Simulation summary

Si(111), with one Cl on each top Si atom, surface Cl atom (bonded to Si; level with the surface's top heavy atom; one of 9 alike) / r2SCAN+rVV10 / Cl-Si bond distance 2.06 angstrom
clean Ru(0001), Cl atom (bonded to Si, and to Ru of the surface; one of 3 alike) of intact adsorbed SiCl4, coverage 0.99 per nm² / r2SCAN+rVV10 (remark: at best metastable, as a reacted form is lower) / Cl-Si bond distance 2.04 angstrom / interatomic distance of the Cl-Ru bond (adsorbate to substrate) 2.65 angstrom / z coordinate relative to the highest non-hydrogen atom of the slab without adsorbate 2.7 angstrom